SiO2(101) (α-cristobalite, single SiOH: 4.9 nm⁻²), C atom (bonded to 3 H and C; one of 3 alike) of intact adsorbed AlEt3, areal coverage of 0.61 per square nanometer
functional: PBEsol ΔSCF on r2SCAN+rVV10 geometries
remark: its lab check passed, but had no case like this
C 1s core ionization energy (relative to the vacuum level of the surface with no adsorbate, calibrated using one experimental peak): 289.42 eV